Relaxed structures from a DFT study of interstitial Ni at the Si core of the Frank partial of vacancy type in SiC (P63mc)

They can include metastable forms and reference structures, such as a clean host or a free molecule. Learned potentials proposed many of the starting structures, and made any amorphous part.

The defect in the dipole's cell (C360NiSi360, charge +2), relaxed in r2SCAN:
721
Lattice="15.9459 -19.0004 0.0069 16.0182 19.0004 0.1043 0 0 12.3107" pbc="T T T"
Si 19.47 -8.438 0.047
C 14.192 -6.491 0.048
C 19.477 -6.55 0.068
Si 15.977 -5.933 0.065
Si 21.227 -5.874 0.075
C 16.025 -4.062 0.099
C 21.244 -4.01 0.092
C 10.707 -3.708 0.065
Si 17.785 -3.441 0.103
Si 12.545 -3.337 0.099
Si 22.972 -3.342 0.088
C 17.864 -1.566 0.139
C 23.067 -1.483 0.113
C 8.988 2.866 0.118
C 19.498 3.422 0.138
Si 21.251 3.986 0.125
Si 16.027 4.059 0.143
C 10.687 5.607 0.113
Si 7.119 5.747 0.066
C 21.278 5.844 0.097
C 16.008 5.932 0.116
Si 12.455 6.375 0.115
Si 17.766 6.573 0.108
C 7.126 7.657 0.064
C 12.466 8.256 0.095
C 17.767 8.464 0.087
Si 10.658 8.679 0.086
Si 15.99 9.078 0.088
C 10.66 10.568 0.067
C 12.688 -1.512 0.179
Si 10.977 -0.869 0.23
Si 16.121 -0.937 0.151
Si 21.31 -0.928 0.154
C 16.122 0.929 0.18
C 21.347 0.917 0.22
Si 14.384 1.551 0.199
Si 19.558 1.557 0.184
C 14.291 3.411 0.155
Si 10.732 3.746 0.15
C 11.041 0.919 0.288
Si 9.222 1.025 0.395
Si 6.361 0.231 1.224
C 4.497 -0.356 1.349
C 7.998 -3.317 1.407
Si 4.463 -2.305 1.421
Si 0.815 0.326 1.438
C 25.343 0.398 1.404
C 16.789 -16.753 1.477
C 18.62 -14.2 1.522
C 13.236 -14.04 1.507
Si 15.038 -13.486 1.519
Si 20.41 -13.517 1.548
C 15.041 -11.572 1.545
C 9.731 -11.099 1.521
Si 13.286 -10.822 1.539
C 7.944 -8.386 1.502
Si 11.512 -8.147 1.539
C 6.165 -5.673 1.478
Si 7.97 -5.222 1.463
C 2.632 -2.901 1.45
C 6.351 2.286 1.48
Si 2.675 2.88 1.473
C 20.401 -11.587 1.573
Si 18.607 -10.997 1.562
C 18.596 -9.098 1.58
C 13.263 -8.934 1.555
C 23.924 -8.744 1.601
Si 16.827 -8.46 1.576
Si 22.115 -8.31 1.597
C 16.84 -6.57 1.601
C 22.115 -6.44 1.61
C 11.517 -6.267 1.556
Si 18.604 -5.941 1.611
Si 13.336 -5.833 1.589
Si 23.861 -5.727 1.613
C 18.64 -4.067 1.636
C 13.394 -3.985 1.634
C 23.843 -3.907 1.614
Si 15.175 -3.42 1.643
Si 20.383 -3.409 1.639
Si 9.816 -3.01 1.607
Si 25.484 -2.994 1.625
C 29.131 -2.946 1.595
Si 24.193 -1.135 1.572
C 30.916 -0.31 1.563
Si 27.273 0.545 1.57
C 27.381 2.521 1.589
Si 29.209 3.033 1.595
Si 8.039 3.308 1.631
Si 23.872 3.82 1.618
C 8.029 5.22 1.617
C 23.933 5.652 1.6
C 18.64 5.932 1.647
Si 25.753 6.011 1.614
Si 9.776 6.097 1.644
Si 20.412 6.509 1.634
C 9.796 7.983 1.627
Si 7.981 8.373 1.605
C 15.121 8.425 1.631
C 20.418 8.39 1.618
Si 23.993 8.728 1.611
Si 13.327 8.94 1.63
Si 18.654 9.078 1.622
C 13.318 10.845 1.61
C 18.642 10.977 1.606
Si 11.509 11.293 1.604
Si 22.202 11.419 1.602
Si 16.86 11.631 1.605
C 11.494 13.226 1.592
C 16.844 13.555 1.588
Si 13.23 14.073 1.593
Si 18.644 14.173 1.58
Si 14.997 16.748 1.572
C 15.271 -1.556 1.687
C 20.464 -1.543 1.684
Si 13.543 -0.916 1.716
Si 18.71 -0.939 1.684
C 13.564 0.926 1.746
C 18.713 0.928 1.714
Si 16.961 1.564 1.709
C 11.677 3.322 1.7
C 16.896 3.439 1.682
C 22.097 3.359 1.677
Si 13.406 3.991 1.689
Si 18.638 4.058 1.674
C 13.369 5.843 1.657
Si 15.122 6.537 1.651
C 9.948 -1.179 1.798
Si 11.825 1.507 1.801
Si 22.18 1.518 1.837
C 8.763 -0.069 2.044
C 7.283 -0.559 2.612
Si 7.183 -2.509 2.901
Si 3.577 0.307 2.923
Si 24.483 1.27 2.889
C 14.05 -16.693 3.02
Si 15.886 -16.095 3.024
Si 8.846 -7.846 3.041
C 8.831 -5.949 3.019
Si 5.315 -4.946 3.009
C 5.348 -3.002 2.97
C 1.727 -0.325 2.966
C 3.59 2.238 3.003
Si 5.409 2.909 3.028
C 15.916 -14.173 3.052
Si 17.718 -13.555 3.065
Si 12.385 -13.295 3.053
C 17.717 -11.638 3.094
C 12.383 -11.387 3.073
Si 15.943 -10.97 3.089
Si 21.264 -10.887 3.122
Si 10.637 -10.566 3.064
C 15.933 -9.076 3.108
C 21.251 -8.997 3.13
C 10.599 -8.679 3.072
Si 14.176 -8.368 3.101
Si 19.47 -8.438 3.126
Si 24.798 -8.048 3.145
C 14.192 -6.491 3.126
C 19.477 -6.548 3.147
C 24.802 -6.174 3.146
Si 15.977 -5.933 3.143
Si 10.659 -5.571 3.094
Si 26.52 -5.275 3.145
C 10.707 -3.708 3.143
Si 22.981 -3.326 3.15
C 26.496 -3.334 3.142
Si 28.17 -2.343 3.124
C 23.146 -1.418 3.138
C 28.09 -0.272 3.093
Si 29.99 0.359 3.103
C 24.704 3.086 3.114
Si 26.55 3.333 3.141
C 5.384 4.872 3.08
C 26.602 5.246 3.145
Si 7.119 5.746 3.143
Si 23.069 6.339 3.147
C 7.126 7.655 3.142
C 23.076 8.207 3.149
C 10.664 10.564 3.144
C 21.304 10.849 3.143
C 15.975 10.981 3.148
Si 14.177 11.547 3.147
Si 19.539 11.588 3.141
C 14.151 13.49 3.133
C 19.53 13.508 3.122
Si 15.936 14.184 3.126
C 15.912 16.115 3.11
Si 17.739 16.75 3.093
Si 21.229 -5.871 3.152
C 16.025 -4.062 3.176
C 21.247 -4 3.169
Si 17.784 -3.44 3.181
Si 12.545 -3.337 3.177
C 17.86 -1.566 3.216
Si 16.12 -0.936 3.227
Si 21.341 -0.916 3.22
C 16.125 0.93 3.247
C 8.988 2.866 3.195
C 14.291 3.411 3.23
C 19.489 3.423 3.217
Si 10.732 3.746 3.227
Si 21.24 3.996 3.21
Si 16.026 4.058 3.217
C 10.688 5.606 3.191
C 16.008 5.931 3.192
C 21.274 5.853 3.176
Si 12.456 6.374 3.192
Si 17.766 6.574 3.183
C 12.468 8.254 3.172
C 17.767 8.465 3.163
Si 10.66 8.678 3.164
Si 21.319 8.962 3.153
Si 15.991 9.077 3.165
C 12.687 -1.512 3.256
Si 10.977 -0.869 3.307
C 21.28 0.916 3.333
Si 14.385 1.551 3.271
Si 19.535 1.555 3.27
C 11.04 0.919 3.365
Si 9.221 1.025 3.472
Si 6.361 0.231 4.301
C 4.498 -0.357 4.427
Si 7.97 -5.222 4.541
C 7.998 -3.317 4.484
C 2.633 -2.902 4.528
Si 4.463 -2.305 4.499
Si 0.802 0.325 4.515
C 25.263 0.451 4.476
C 16.787 -16.754 4.555
C 18.619 -14.201 4.6
C 13.233 -14.04 4.585
Si 15.035 -13.487 4.596
Si 20.409 -13.518 4.626
C 15.041 -11.572 4.622
C 9.729 -11.099 4.599
Si 18.608 -10.998 4.64
Si 13.286 -10.822 4.617
C 13.263 -8.933 4.633
C 7.945 -8.384 4.58
Si 11.512 -8.147 4.617
C 11.517 -6.266 4.634
C 6.165 -5.673 4.555
Si 24.221 -1.113 4.649
C 30.9 -0.308 4.637
Si 27.194 0.533 4.603
C 6.351 2.286 4.558
Si 2.672 2.879 4.551
Si 14.981 16.752 4.646
C 20.401 -11.588 4.652
C 18.596 -9.098 4.658
C 23.924 -8.749 4.68
Si 16.827 -8.459 4.654
Si 22.116 -8.31 4.673
C 16.84 -6.57 4.679
C 22.116 -6.439 4.686
Si 18.604 -5.941 4.688
Si 13.336 -5.833 4.667
Si 23.862 -5.719 4.683
C 18.64 -4.066 4.713
C 13.394 -3.985 4.711
C 23.841 -3.893 4.683
Si 15.175 -3.42 4.72
Si 20.385 -3.409 4.715
Si 9.817 -3.01 4.685
Si 25.494 -2.981 4.683
C 29.113 -2.934 4.662
C 20.479 -1.546 4.748
C 27.368 2.518 4.66
Si 29.194 3.029 4.668
Si 8.039 3.308 4.709
Si 23.868 3.802 4.669
Si 18.628 4.061 4.749
C 8.029 5.22 4.695
C 23.93 5.645 4.672
C 13.37 5.842 4.735
C 18.636 5.935 4.724
Si 25.751 6.008 4.688
Si 9.777 6.096 4.722
Si 15.122 6.537 4.728
Si 20.406 6.519 4.71
C 9.797 7.982 4.705
Si 7.981 8.37 4.683
C 15.123 8.423 4.708
C 20.415 8.397 4.694
Si 23.993 8.731 4.688
Si 13.329 8.938 4.707
Si 18.652 9.081 4.699
C 13.32 10.84 4.688
C 18.641 10.978 4.683
Si 11.513 11.292 4.682
Si 22.202 11.419 4.68
Si 16.86 11.632 4.683
C 11.499 13.213 4.672
C 16.844 13.555 4.666
Si 13.222 14.082 4.668
Si 18.643 14.173 4.657
C 15.269 -1.555 4.764
Si 13.542 -0.915 4.792
Si 18.715 -0.939 4.755
C 13.564 0.927 4.82
C 18.684 0.926 4.792
Si 16.945 1.563 4.786
C 11.677 3.322 4.777
C 16.888 3.44 4.758
C 22.084 3.363 4.753
Si 13.406 3.99 4.765
C 9.948 -1.179 4.876
Si 11.824 1.507 4.877
Si 22.147 1.521 4.921
C 8.764 -0.068 5.122
C 7.284 -0.559 5.689
C 5.348 -3.003 6.048
Si 7.183 -2.509 5.979
C 1.728 -0.325 6.039
Si 3.577 0.306 5.998
Si 24.456 1.272 5.959
C 14.042 -16.693 6.096
Si 15.881 -16.096 6.099
C 15.914 -14.174 6.129
Si 17.716 -13.556 6.142
Si 12.381 -13.297 6.127
Si 10.636 -10.567 6.141
C 10.598 -8.679 6.15
Si 8.846 -7.846 6.119
C 8.831 -5.949 6.098
Si 5.315 -4.946 6.087
C 3.59 2.238 6.08
Si 5.409 2.909 6.106
C 17.716 -11.638 6.172
C 12.381 -11.388 6.151
Si 15.942 -10.97 6.166
Si 21.264 -10.887 6.199
C 15.933 -9.077 6.186
C 21.251 -8.997 6.207
Si 14.175 -8.368 6.179
Si 19.47 -8.438 6.203
Si 24.799 -8.048 6.219
C 14.192 -6.491 6.204
C 19.477 -6.549 6.224
C 24.802 -6.175 6.217
Si 15.976 -5.933 6.221
Si 21.23 -5.872 6.227
Si 10.659 -5.571 6.172
Si 26.521 -5.276 6.215
C 21.247 -4.003 6.245
C 10.707 -3.708 6.22
Si 22.98 -3.324 6.219
C 26.493 -3.341 6.213
Si 28.158 -2.337 6.196
C 23.143 -1.419 6.21
C 28.043 -0.269 6.162
Si 29.966 0.359 6.172
C 24.689 3.089 6.188
Si 26.538 3.328 6.202
C 5.384 4.872 6.158
C 26.597 5.243 6.221
Si 7.119 5.746 6.221
C 21.267 5.865 6.248
Si 23.065 6.343 6.215
C 7.127 7.655 6.22
C 23.074 8.211 6.223
C 12.468 8.253 6.25
C 17.767 8.466 6.242
Si 10.66 8.677 6.241
Si 21.318 8.963 6.231
Si 15.99 9.078 6.243
C 10.664 10.562 6.222
C 21.303 10.85 6.221
C 15.975 10.982 6.225
Si 14.177 11.548 6.222
Si 19.539 11.588 6.219
C 14.15 13.493 6.207
C 19.53 13.508 6.2
Si 15.935 14.185 6.201
C 15.909 16.116 6.183
Si 17.737 16.75 6.168
C 16.024 -4.062 6.254
Si 17.784 -3.442 6.257
Si 12.545 -3.336 6.254
C 17.86 -1.568 6.288
C 12.688 -1.511 6.334
Si 16.119 -0.936 6.302
Si 21.339 -0.918 6.29
C 16.112 0.93 6.325
Si 14.378 1.551 6.349
Si 19.502 1.556 6.338
C 8.989 2.866 6.273
C 14.288 3.411 6.309
C 19.476 3.426 6.29
Si 10.732 3.746 6.305
Si 21.222 4.013 6.275
Si 16.023 4.059 6.295
C 10.688 5.606 6.269
C 16.007 5.932 6.27
Si 12.457 6.373 6.27
Si 17.765 6.575 6.261
Si 10.978 -0.869 6.385
C 11.043 0.919 6.443
C 21.235 0.914 6.397
Si 9.223 1.025 6.55
Si 6.361 0.231 7.379
C 4.498 -0.356 7.503
C 16.787 -16.753 7.631
C 6.165 -5.673 7.633
Si 7.97 -5.222 7.618
C 7.998 -3.317 7.562
C 2.633 -2.902 7.604
Si 4.463 -2.305 7.576
Si 0.808 0.325 7.585
C 25.228 0.455 7.626
C 6.352 2.286 7.635
Si 2.673 2.88 7.628
C 18.619 -14.2 7.677
C 13.23 -14.042 7.662
Si 15.033 -13.488 7.671
Si 20.409 -13.517 7.704
C 15.039 -11.574 7.699
C 20.401 -11.587 7.731
C 9.73 -11.1 7.677
Si 18.607 -10.997 7.718
Si 13.284 -10.824 7.694
C 18.596 -9.098 7.736
C 13.263 -8.935 7.711
Si 16.827 -8.46 7.732
C 7.944 -8.386 7.658
Si 11.512 -8.147 7.695
C 11.517 -6.267 7.712
Si 13.336 -5.833 7.745
Si 25.487 -2.984 7.74
C 29.117 -2.933 7.734
Si 24.207 -1.12 7.729
C 30.909 -0.308 7.7
Si 27.174 0.546 7.684
C 27.36 2.517 7.733
Si 29.189 3.029 7.738
Si 23.85 3.83 7.722
C 23.924 5.662 7.743
C 11.499 13.216 7.748
C 16.844 13.555 7.742
Si 13.224 14.083 7.742
Si 18.643 14.173 7.734
Si 14.985 16.751 7.717
C 23.924 -8.745 7.758
Si 22.115 -8.31 7.75
C 16.84 -6.571 7.757
C 22.115 -6.44 7.764
Si 18.603 -5.942 7.766
Si 23.862 -5.724 7.751
C 18.638 -4.068 7.792
C 13.394 -3.984 7.789
C 23.843 -3.905 7.752
Si 15.176 -3.419 7.799
Si 20.383 -3.416 7.788
Si 9.817 -3.01 7.763
C 15.272 -1.554 7.842
C 20.466 -1.555 7.813
Si 18.705 -0.939 7.828
Si 8.04 3.308 7.786
C 16.885 3.44 7.838
C 22.06 3.393 7.811
Si 13.406 3.99 7.845
Si 18.625 4.063 7.827
C 8.03 5.22 7.773
C 13.37 5.842 7.814
C 18.636 5.936 7.803
Si 25.748 6.007 7.761
Si 9.777 6.096 7.8
Si 15.123 6.537 7.807
Si 20.407 6.518 7.79
C 9.796 7.983 7.783
Si 7.982 8.372 7.761
C 15.123 8.423 7.787
C 20.416 8.396 7.774
Si 23.992 8.727 7.766
Si 13.329 8.938 7.784
Si 18.653 9.08 7.777
C 13.32 10.841 7.764
C 18.642 10.978 7.762
Si 11.512 11.292 7.758
Si 22.202 11.418 7.758
Si 16.86 11.632 7.76
Si 13.544 -0.915 7.871
C 13.565 0.927 7.902
C 18.66 0.927 7.865
Si 16.931 1.564 7.863
Si 22.071 1.551 7.94
C 11.677 3.322 7.856
C 9.949 -1.178 7.954
Si 11.825 1.507 7.957
C 8.764 -0.068 8.199
C 7.284 -0.559 8.767
Si 24.24 1.364 8.937
C 5.348 -3.002 9.125
Si 7.183 -2.509 9.057
C 1.728 -0.325 9.115
Si 3.578 0.307 9.075
C 14.045 -16.693 9.169
Si 15.888 -16.093 9.175
C 15.914 -14.174 9.206
Si 17.717 -13.555 9.22
Si 12.377 -13.301 9.202
C 17.716 -11.638 9.25
C 12.38 -11.392 9.229
Si 15.941 -10.972 9.243
Si 10.636 -10.568 9.218
C 10.598 -8.68 9.228
Si 8.845 -7.847 9.197
C 8.831 -5.95 9.175
Si 10.659 -5.571 9.25
Si 5.315 -4.946 9.164
C 28.109 -0.265 9.207
Si 30.013 0.365 9.232
C 3.591 2.238 9.157
Si 5.41 2.909 9.183
C 24.677 3.118 9.235
C 5.385 4.872 9.236
Si 17.74 16.749 9.244
Si 21.264 -10.884 9.278
C 15.933 -9.078 9.264
C 21.252 -8.992 9.287
Si 14.175 -8.368 9.256
Si 19.47 -8.438 9.281
Si 24.796 -8.043 9.299
C 14.192 -6.491 9.282
C 19.478 -6.55 9.303
C 24.799 -6.161 9.298
Si 15.976 -5.932 9.298
Si 21.229 -5.873 9.304
Si 26.52 -5.282 9.286
C 16.025 -4.062 9.332
C 21.245 -4.008 9.324
C 10.707 -3.708 9.298
Si 17.785 -3.441 9.336
Si 12.545 -3.336 9.332
Si 22.976 -3.339 9.279
C 26.496 -3.324 9.274
Si 28.179 -2.339 9.267
C 23.113 -1.478 9.266
Si 21.309 -0.929 9.348
Si 26.518 3.319 9.254
C 26.596 5.234 9.301
C 10.688 5.606 9.347
Si 7.119 5.747 9.299
C 21.27 5.859 9.334
Si 23.068 6.335 9.299
Si 12.456 6.374 9.348
Si 17.766 6.574 9.341
C 7.127 7.656 9.298
C 23.076 8.205 9.305
C 12.466 8.255 9.328
C 17.768 8.465 9.321
Si 10.658 8.68 9.319
Si 21.319 8.961 9.311
Si 15.991 9.077 9.321
C 10.661 10.568 9.3
C 21.304 10.848 9.299
C 15.975 10.981 9.303
Si 14.178 11.547 9.298
Si 19.539 11.588 9.297
C 14.151 13.491 9.282
C 19.53 13.507 9.277
Si 15.937 14.183 9.278
C 15.912 16.115 9.257
C 17.863 -1.566 9.369
C 12.688 -1.511 9.412
Si 16.121 -0.935 9.383
C 16.119 0.931 9.413
C 21.194 0.907 9.431
Si 14.382 1.551 9.432
Si 19.481 1.555 9.405
C 8.989 2.866 9.351
C 14.29 3.411 9.389
C 19.478 3.425 9.37
Si 10.732 3.746 9.383
Si 21.228 4.006 9.354
Si 16.025 4.058 9.376
C 16.008 5.931 9.35
Si 10.978 -0.869 9.463
C 11.042 0.919 9.522
Si 9.222 1.025 9.628
Si 6.361 0.231 10.456
C 7.998 -3.317 10.64
C 4.497 -0.356 10.581
C 16.789 -16.753 10.708
C 13.225 -14.053 10.74
Si 15.035 -13.493 10.749
C 7.944 -8.386 10.736
C 6.165 -5.673 10.711
Si 7.97 -5.222 10.696
C 2.632 -2.901 10.682
Si 4.464 -2.305 10.654
Si 0.816 0.326 10.665
C 23.863 0.82 10.731
C 6.351 2.286 10.713
Si 2.675 2.88 10.705
C 18.62 -14.2 10.755
Si 20.41 -13.517 10.781
C 15.037 -11.578 10.777
C 20.401 -11.587 10.807
C 9.728 -11.104 10.754
Si 18.607 -10.998 10.795
Si 13.284 -10.824 10.77
C 18.596 -9.098 10.813
C 13.263 -8.935 10.788
C 23.925 -8.743 10.835
Si 16.827 -8.46 10.809
Si 22.121 -8.3 10.829
Si 11.512 -8.147 10.772
C 16.84 -6.57 10.834
C 22.128 -6.419 10.843
C 11.517 -6.267 10.789
Si 18.603 -5.941 10.843
Si 13.336 -5.833 10.822
Si 23.878 -5.69 10.835
C 23.873 -3.826 10.838
Si 9.816 -3.01 10.84
Si 25.545 -2.973 10.8
C 29.13 -2.943 10.806
C 30.913 -0.309 10.782
Si 27.424 0.523 10.768
C 27.33 2.489 10.811
Si 29.206 3.02 10.817
Si 23.867 3.797 10.807
C 23.928 5.637 10.834
Si 25.748 6.004 10.837
Si 7.981 8.373 10.838
Si 23.992 8.728 10.844
C 13.318 10.845 10.842
C 18.642 10.977 10.839
Si 11.51 11.294 10.837
Si 22.202 11.418 10.836
Si 16.86 11.632 10.838
C 11.494 13.226 10.827
C 16.844 13.555 10.82
Si 13.231 14.073 10.818
Si 18.644 14.173 10.812
Si 14.998 16.748 10.795
C 18.64 -4.066 10.869
C 13.394 -3.985 10.867
Si 15.176 -3.42 10.876
Si 20.385 -3.412 10.869
C 15.272 -1.555 10.921
C 20.473 -1.546 10.903
Si 23.933 -0.994 10.861
Si 13.544 -0.916 10.949
Si 18.71 -0.939 10.912
Si 22.086 1.494 10.931
Si 8.04 3.309 10.864
C 11.678 3.322 10.934
C 22.091 3.338 10.887
C 16.892 3.439 10.918
Si 13.406 3.991 10.923
Si 18.633 4.06 10.909
C 8.029 5.22 10.85
C 13.37 5.843 10.891
C 18.639 5.933 10.883
Si 9.776 6.097 10.877
Si 15.122 6.537 10.885
Si 20.41 6.514 10.871
C 9.796 7.984 10.86
C 15.122 8.425 10.864
C 20.417 8.393 10.854
Si 13.328 8.94 10.862
Si 18.653 9.079 10.856
C 9.948 -1.179 11.031
C 13.565 0.926 10.981
C 18.692 0.927 10.961
Si 11.825 1.507 11.035
Si 16.948 1.563 10.953
C 8.764 -0.068 11.277
Ni 26.182 -1.034 11.788
C 7.283 -0.559 11.845
Si 7.183 -2.509 12.134
Si 5.315 -4.946 12.242
C 5.347 -3.002 12.203
C 1.729 -0.324 12.196
Si 3.579 0.307 12.154
Si 24.733 1.323 12.229
C 3.591 2.238 12.236
C 14.045 -16.7 12.25
Si 15.892 -16.094 12.254
C 15.914 -14.175 12.284
Si 17.718 -13.555 12.297
Si 12.388 -13.295 12.285
C 17.716 -11.638 12.327
C 12.382 -11.389 12.306
Si 15.942 -10.972 12.321
Si 10.636 -10.568 12.295
C 15.933 -9.078 12.341
C 10.598 -8.68 12.304
Si 14.176 -8.368 12.334
Si 8.846 -7.847 12.274
C 8.831 -5.95 12.252
Si 10.659 -5.571 12.327
Si 30.038 0.356 12.332
Si 5.41 2.909 12.261
C 5.385 4.873 12.313
C 15.912 16.116 12.339
Si 17.741 16.75 12.324
Si 21.264 -10.884 12.353
C 21.252 -8.992 12.36
Si 24.795 -8.044 12.374
C 24.797 -6.16 12.374
Si 26.515 -5.29 12.371
C 26.499 -3.293 12.378
Si 28.23 -2.392 12.357
C 28.129 -0.278 12.357
C 24.694 3.104 12.372
Si 26.568 3.347 12.382
C 26.602 5.245 12.377
Si 23.071 6.334 12.378
C 23.076 8.204 12.382
Si 21.32 8.961 12.388
C 21.304 10.848 12.377
C 15.975 10.982 12.381
Si 14.178 11.547 12.378
Si 19.539 11.588 12.375
C 14.151 13.492 12.363
C 19.53 13.508 12.355
Si 15.938 14.183 12.357
